Within r2SCAN, CoNiPt (I4mm) is found to have a zz component of the Co electric-field-gradient tensor in its principal axis system of -4.21 ×10²¹ V/m², a quadrupole asymmetry parameter for cobalt of 0.00, an absolute value of eQV_zz/h at the cobalt nucleus of 42.7 MHz, a highest NQR transition frequency for Co of 9.15 MHz, a zz component of the Ni electric-field-gradient tensor in its principal axis system of -2.98 ×10²¹ V/m² and a quadrupole asymmetry parameter for nickel of 0.00.